We ran HSE06 on the sulfur-sodium pair (S_O–Na_Zn) in zinc oxide (ZnO) (in its lowest form at each charge) (remark: not checked against measurements) and found that its ε(+3/+1) − E_v is 0.83 eV, its d(E_T − E_V)/dp, +3/+1 level is -29 meV/GPa and its pressure coefficient of E_C − ε(+3/+1) is 46 meV/GPa. We ran ωB97M-V/SMD//B3LYP-D4 on the second transition state in the aqueous oxidation of the Si-H bond of Si(OH)3-H by H2O2 with HCl (3 further explicit waters, etchant at 1 mol/L, its parts already together, multistep oxidation; at this point: H-O forms, Si-H breaks, O-O breaks and 2 H transfers) and found that its Wiberg bond index (WBI) for the Si-H bond to the departing group is 0.60, its intrinsic atomic orbital (IAO) charge on the Si center is 1.70 e and its net atomic charge of the leaving H from IAO population analysis is -0.19 e.